First-principles data

Within r2SCAN, an O atom (bonded to 3 Ga; 2.82 Å from the defect) at an O vacancy (charge +2; the missing O was bonded to 1 In and 2 Ga; nearest metals In at 1.9 Å, Ga at 2.0 Å, Ga at 2.6 Å, Ga at 2.7 Å and In at 3.3 Å) in amorphous In-Ga oxide (In:Ga = 1:5) (remark: such values missed their lab check; a learned potential made the glass; includes a lasting rearrangement of the glass) is found to have an oxygen-17 quadrupolar coupling C_Q of 5.37 MHz and an EFG asymmetry parameter η of 0.54.
Within LAK on r²SCAN geometries, an O atom (bonded to 3 In and 1 Zn at 1.89 to 2.32 Å) in amorphous In-Ga-Zn oxide (In:Ga:Zn = 3:1:1) (defect-free, quenched sample 6) (remark: such values missed their lab check; a learned potential made the glass) is found to have an oxygen-17 quadrupolar coupling C_Q of 1.72 MHz.
Within LAK on r²SCAN geometries, an O atom (bonded to 2 Ga and 1 Zn at 1.83 to 2.00 Å) (the lower in coupling of 2 such) in amorphous Ga-Zn-O with Ga:Zn = 5:1 (quenched structure 5, no defects) (remark: such values missed their lab check; a learned potential made the glass) is found to have an oxygen-17 quadrupolar coupling C_Q of -5.07 MHz.
An O atom (bonded to 3 In; 2.98 Å from the defect) at an O vacancy (charge +2; the missing O was bonded to 3 In and 1 Zn; nearest metals Zn at 2.1 Å, In at 2.4 Å, In at 2.5 Å, In at 2.6 Å and In at 3.1 Å) in amorphous In-Zn oxide (In:Zn = 5:1) was studied in LAK on r²SCAN geometries (remark: such values missed their lab check; a learned potential made the glass), where its oxygen-17 quadrupolar coupling C_Q equals 5.17 MHz.
Within HSE06 on r²SCAN geometries, an O atom (bonded to 1 In, 2 Ga and 1 Zn; 3.71 Å from the defect) at an O vacancy (charge 0; the missing O was bonded to 2 Ga and 1 Zn; nearest metals Ga at 1.6 Å, Zn at 1.7 Å, Ga at 2.2 Å, Ga at 2.6 Å and In at 3.3 Å) in amorphous multicomponent oxide with In, Ga and Zn cations in a mole ratio of 1:4:1 (remark: such values missed their lab check; a learned potential made the glass; the sign means little, as η is near 1) is found to have an oxygen-17 quadrupolar coupling C_Q of 1.70 MHz.
Within r2SCAN, an O atom (bonded to 3 Ga; 3.03 Å from the defect) at an O vacancy holding one H (charge +1; as H on metal; the missing O was bonded to 2 Ga and 1 Zn; nearest metals Ga at 1.7 Å, Zn at 3.0 Å, Ga at 3.0 Å, Ga at 3.2 Å and Ga at 3.5 Å) in amorphous Ga-Zn-O with Ga:Zn = 2:1 (remark: such values missed their lab check; a learned potential made the glass; includes a lasting rearrangement of the glass) is found to have an oxygen-17 quadrupolar coupling C_Q of 4.67 MHz and an EFG asymmetry parameter η of 0.78.
An O atom (bonded to 2 In and 1 Ga; 3.98 Å from the defect) at an O vacancy holding one H (charge +1; as H on metal; the missing O was bonded to 1 In, 2 Ga and 1 Zn; nearest metals Ga at 1.9 Å, In at 2.4 Å, Zn at 2.5 Å, Ga at 2.6 Å and Ga at 3.5 Å) in amorphous multicomponent oxide with In, Ga and Zn cations in a mole ratio of 3:2:1 was studied in LAK on r²SCAN geometries (remark: such values missed their lab check; a learned potential made the glass), where its oxygen-17 quadrupolar coupling C_Q equals 5.57 MHz.
An O atom (bonded to 1 In, 1 Ga and 2 Zn; 3.80 Å from the defect) at an O vacancy with one H 2.9 Å away (charge -1; as H on metal; the missing O was bonded to 1 Ga and 2 Zn; the metals nearest to the vacant site are Ga at 1.5 Å, Zn at 1.7 Å, Zn at 1.8 Å, Zn at 2.7 Å and Ga at 3.3 Å) in amorphous multicomponent oxide with In, Ga and Zn cations in a mole ratio of 1:3:6 was studied in HSE06 on r²SCAN geometries (remark: such values missed their lab check; a learned potential made the glass; metals trap two of the electrons, and in HSE06 such forms are almost never as stable as charge +1; the sign means little, as η is near 1), where its oxygen-17 quadrupolar coupling C_Q equals 2.97 MHz.
Within r2SCAN, an O atom (bonded to 1 In, 1 Ga and 2 Zn; 3.38 Å from the defect) at an O vacancy with one H 2.4 Å away (charge -1; as H on metal; the missing O was bonded to 3 In and 1 Ga; the metals nearest to the vacant site are Ga at 1.4 Å, In at 1.9 Å, In at 2.1 Å, In at 2.5 Å and Ga at 3.4 Å) in InGaZnO4 with an amorphous structure (remark: such values missed their lab check; a learned potential made the glass; it may ionize in a larger cell; metals trap two of the electrons, and in HSE06 such forms are almost never as stable as charge +1) is found to have an oxygen-17 quadrupolar coupling C_Q of 2.79 MHz and an EFG asymmetry parameter η of 0.83.
Within HSE06 on r²SCAN geometries, an O atom (bonded to 2 In and 1 Zn; 3.11 Å from the defect) at an O vacancy holding one H (charge +1; as H on metal; the missing O was bonded to 1 In and 2 Zn; nearest metals Zn at 1.8 Å, In at 2.0 Å, Zn at 2.6 Å, Zn at 3.4 Å and Zn at 3.4 Å) in amorphous multicomponent oxide with In, Ga and Zn cations in a mole ratio of 2:1:3 (remark: such values missed their lab check; a learned potential made the glass) is found to have an oxygen-17 quadrupolar coupling C_Q of 6.02 MHz.
An O atom (bonded to 3 In and 1 Ga; to 2 In and 1 Ga without the defect; 3.77 Å from the defect) at an O vacancy holding one H (charge +1; as H on metal; the missing O was bonded to 3 In and 1 Ga; nearest metals In at 2.0 Å, In at 2.1 Å, Ga at 2.4 Å, In at 2.6 Å and In at 3.8 Å) in amorphous In-Ga oxide (In:Ga = 1:1) was studied in r2SCAN (remark: such values missed their lab check; a learned potential made the glass), where its oxygen-17 quadrupolar coupling C_Q equals -2.98 MHz and its EFG asymmetry parameter η equals 0.49.
Within r2SCAN, an O atom (bonded to 1 Ga and 3 Zn; 3.10 Å from the defect) at an O vacancy (charge 0; the missing O was bonded to 2 Ga and 1 Zn; nearest metals Ga at 1.5 Å, Ga at 1.6 Å, Zn at 2.3 Å, Zn at 3.3 Å and Ga at 3.6 Å) in amorphous Ga-Zn-O with Ga:Zn = 1:1 (remark: such values missed their lab check; a learned potential made the glass) is found to have an oxygen-17 quadrupolar coupling C_Q of -2.11 MHz and an EFG asymmetry parameter η of 0.60.